hybrid DFT (HSE06) predicts that O-deficient site (V_O) with added H close to the a-HfO2/a-In3GaZn2O8 interface (within non-crystalline HfO2, 0.0 Å from interface no. 2) (remark: one site in one model; includes a wider rearrangement of the stack; a lower structure may be missing; the passivant doesn't stay bonded at the defect; not checked against measurements) has a binding energy (positive if bound) relative to interstitial H 5.6 Å into the amorphous HfO2, Fermi level at the VBM of amorphous In3GaZn2O8 of 0.07 eV, a H dissociation energy to interstitial H 5.6 Å into a-HfO2, E_F at mid-gap of a-In3GaZn2O8 of 0.07 eV and an E_b(H) referenced to H interstitial 5.6 Å inside a-HfO2, bound > 0, E_F = E_C of a-In3GaZn2O8 of 0.07 eV.